Calculated properties

* β-tridymite SiO2 (P63/mmc), -1% biaxial strain in the (11-20) plane: PBE+D4 (remark: doubtful) reciprocal of the direction-averaged inverse hole effective mass 1.512 m₀